Computed values

Formula; Symmetry; Functional; Result
CsCaYBr6; P-31c, No. 163; r2SCAN+rVV10; "field gradient Vzz (Cs) -1.95 ×10²¹ V/m²; field gradient's asymmetry (Cs) 0.00; quadrupole coupling size (Cs) 0.162 MHz; highest NQR line (Cs) 0.035 MHz; field gradient Vzz (Ca) -0.022 ×10²¹ V/m²; field gradient's asymmetry (Ca) 0.00"
MgRu4Si3; P4/mmm, No. 123; r²SCAN; "colour CIELAB (L*) 64; colour CIELAB (a*) -3; colour CIELAB (b*) -10; colour CIELAB (C*) 11"
Rb3SmDy2S6; C2/m; r2SCAN+rVV10; energy of formation -2.17 eV/atom
NiAl2O4; P4_122, No. 91; r2SCAN+U; electron mass (along c) 2.4 m_e